{"formula": "IrNiSn4", "sg": "P4/mmm", "xc": "HISS", "min. optical phonon freq. at Γ (imag. as negative) [cm-1]": 84.86}
{"formula": "TlHCl2", "sg": "R-3m", "xc": "DFT (r2SCAN)", "CBM effective mass [m₀]": 0.62}
{"formula": "WAl", "sg": "Cmcm", "xc": "PET-MAD-S 1.6 (machine-learned potential)", "heat of formation [eV/atom]": -0.01}
{"formula": "In3Pd2Cu", "sg": "P4/mmm", "xc": "SG4", "D(E) averaged from about 0.2 eV below to about 0.2 eV above EF [states/eV per atom]": 0.325}